Computed values

## hexagonal HfAuIn (space group P-6m2, hexagonal), (11-20) facet, film thickness 11.7 Å
hybrid DFT (HSE06) results
computed band gap: 0.00 eV

## tetragonal ordered CsSrAs0.5Sb0.5 (space group P4mm, tetragonal)
hybrid DFT (HSE06) results
computed max. energy gap near E_F: 1.801 eV
computed HOMO-LUMO energy gap ΔE_HL: 1.801 eV

## monoclinic ordered Ba2Si0.5Ge0.5Te4 (space group Pm, monoclinic)
mBJ results
computed band gap: 1.19 eV

## MoPd5 (space group P-62m)
DFT-PBEsol results
DOS within ~0.2 eV of E_F: 0.986 states/eV per atom
G_VRH: 65.45 GPa
VRH-averaged elastic modulus E: 179.4 GPa
C11: 341.3 GPa
C12: 184.9 GPa
C13: 155.9 GPa

## Pt2Cu (space group I41/amd)
hybrid DFT (HSE06) results
remark: doubtful
DOS within ~0.4 eV of E_F: 0.257 states/eV per atom

## tetragonal La2AgBi (space group P4/mmm, tetragonal), neutral Ag_La, supercell of 32 atoms
DFT (r2SCAN) results
DOS within ~0.4 eV of E_F: 0.764 states/eV per atom

## monoclinic K2MgZrSe4 (space group P2/m, monoclinic)
PET-MAD-S 1.6 (machine-learned potential) results
volume: 26.2 Å^3/atom

## orthorhombic V3Rh5 (space group Amm2, orthorhombic), neutral Vac_Rh (site 3 of 3), supercell of 32 atoms
LAK results
DOS within ~0.4 eV of E_F: 0.987 states/eV per atom

## cubic Ca6Sn2NS (space group Fm-3m, cubic), Na_Ca, 1-in-18 replacement
DFT (r2SCAN) results
unit cell dimension a: 10.17 Å
average distance from the dopant site to its 2 nearest neighbors: 2.572 Å
relative variation of the volume per atom: -0.137 %

## A15 Ta3Au, vanadium incorporated on the gold sublattice, with 25% vanadium
TM results
DOS within ~0.4 eV of E_F: 0.791 states/eV per atom

## kagome KV3Sb5, In_Sb (3-fold site), 1-in-15 replacement
PET-OMAD-S (machine-learned potential) results
substitution energy: 0.48 eV

## Sc5GeSeS4 (space group C2/m)
DFT (LDA) results
computed band gap: 0.00 eV

## ScRuNiSi2 (space group I-4m2), neutral Si-on-Ni antisite, 25-atom cell
OFR2 results
DOS within ~0.4 eV of E_F: 0.504 states/eV per atom

## In3Ga3PSb5 (space group Pmm2)
r2SCAN+SOC results
DOS within ~0.4 eV of E_F: 0.039 states/eV per atom

## monoclinic TaPd3 (space group P21/m, monoclinic), (0 0 1) facet, film thickness 9.0 Å
DFT (r2SCAN) results
surface energy σ: 1.97 J/m^2

## cubic ScNbRuRh (space group F-43m, cubic), (1 1 0) facet, film thickness 13.4 Å
hybrid DFT (HSE06) results
work function: 4.38 eV

## tetragonal Cu2ZnGeTe4 (space group I-4, tetragonal), Ga_Cu (site 1 of 2), 1-in-10 replacement
vdW-DF3-opt2 results
remark: doubtful: it includes the strain energy of another functional's geometry
substitution energy: 0.18 eV

## Tl2HgSe2 (space group Pbam)
DFT (r2SCAN) results
K_0: 16 GPa

## trigonal Hf3Zr3ZnBi2 (space group P31m, trigonal)
DFT-PBEsol results
DOS within ~0.4 eV of E_F: 0.608 states/eV per atom

## monoclinic Y6Bi2Sb3Te (space group C2/m, monoclinic)
hybrid DFT (HSE06) results
DOS within ~0.4 eV of E_F: 0.184 states/eV per atom

## β-InSe (space group P63/mmc, hexagonal), Sr_In, 1-in-16 replacement
DFT (LDA) results
total magnetization of the cell: 0.957 μ_B
largest on-site spin moment: 0.094 μ_B

## tetragonal Au3Ag (space group I4/mmm, tetragonal), (1 0 0) facet, film thickness 6.1 Å
DFT (r2SCAN) results
remark: doubtful
work function: 4.86 eV

## monoclinic Mg2Ga2Al3 (space group C2/m, monoclinic)
DFT-PBEsol results
DOS within ~0.4 eV of E_F: 0.308 states/eV per atom

## monoclinic Zr8CN2 (space group C2/m, monoclinic), (0 0 1) facet, film thickness 4.9 Å
DFT-PBEsol results
surface energy σ: 1.67 J/m^2